{"compound": "H-covered Si(110)", "system": "band of the Ge-H stretch of GeH bonded to Ge and two Si (2 modes per cell) at the reacting site before the step H* + H* → H2(g) (at two bonded surface atoms (Ge-H and Ge-H)), 1.3 nm² cell", "method": "rev-vdW-DF2", "intensity-weighted band center in the harmonic approximation [1/cm]": 1976}
{"compound": "quartz (SiO2)", "space_group": "#154", "system": "B substituting for Si neighboring As substituting for Si (B_Si–As_Si), charge 0, C1 symmetry, local vibrational mode: the highest of 3, in a phonon gap", "method": "HSE06 at r2SCAN's lattice", "remark": "its lab check passed, but had no case like this; the structure may be metastable in r2SCAN", "harmonic vibrational wavenumber [1/cm]": 962}